When KYbBr₃ (Pm3̄m) is calculated with MACE-MPA-0 (machine-learned potential), the ΔEf is -2.09 eV per atom.
We ran HSE12s on MnPt₃Ni₄ (P4/mmm) (+1% isotropic strain within the (001) plane) (remark: not the ground state) and found that its net spin moment is 1.21 Bohr magnetons per atom.
We ran EAM (force field) on Ti₂Co₃Al (Cmmm) and found that its lowest zone-center optical phonon frequency (negative if imaginary) is -71.05 cm^-1.
We ran BEEF-vdW on Sc6PBi5 (C2/m) and found that its electronic density of states near the Fermi level (within about 0.4 eV) is 0.276 states/eV per atom.